First-principles data

Mg₄RhCu (I422, tetragonal) by r2SCAN meta-GGA → electronic DOS in a window of about ±0.2 eV centered on the Fermi energy 0.221 states/eV per atom
Co₅Te₆ (10-11) (R-3, rhombohedral), t_film = 16.2 Å by SG4 (remark: doubtful: it includes the strain energy of another functional's geometry) → E_surf 0.75 J/m2
ScIn2AlN4 (P2/m), neutral In vacancy (site 1 of 2), 32-atom cell, from the pure elements by GGA-PBEsol (remark: doubtful) → defect formation energy 3.23 eV
Hf₂Ge (I4/mcm, tetragonal), Nb substituting for Hf (Nb_Hf), 1 in every 16 substituted by SOGGA → electronic DOS in a window of about ±0.4 eV centered on the Fermi energy 0.430 states/eV per atom